DFT (r2SCAN) predicts that a Ga atom (bonded to 4 O; 2.90 Å from the defect) at an O vacancy holding one H (charge -1; as H on metal; the missing O was bonded to 2 In, 1 Ga and 1 Zn; nearest metals Zn at 1.7 Å, Ga at 1.7 Å, In at 2.0 Å, In at 2.3 Å and Zn at 3.2 Å) in a-InGaZnO4 (cooling rate 3 K/ps) (remark: such values missed their lab check; a learned potential made the glass; it may ionize in a larger cell; metals trap two of the electrons, and in HSE06 such forms are almost never as stable as charge +1) has a ⁷¹Ga C_Q of -18.4 MHz and an asymmetry η_Q of the quadrupole coupling tensor of 0.54.